Computed values

DD-PBE0 on HSE06 geometries run on silicon-I, Pt_i, charge +1, spin 1/2, about C2h symmetry, nucleus: Si with 4 Si at 2.32 to 2.58 Å and 1 Pt at 2.39 Å, with the most spin, mean of 2 alike (remark: probably depends on the cell's size; the isotropic part lacks core polarization) finished: isotropic ²⁹Si hyperfine coupling a = -9.68 MHz, axial ²⁹Si hyperfine coupling b (A∥ = a + 2b) = -11.2 MHz